Calculations on Fe2CoNi2Ir7 (No. 35) (superlattice period 2 + 2) with HSE06 yield a net spin moment of 1.0 μB/atom.

With PBEsol, we obtain for B2 VRu (Pm-3m) an electronic density of states near the Fermi level (within about 0.4 eV) of 1.627 states/eV per atom.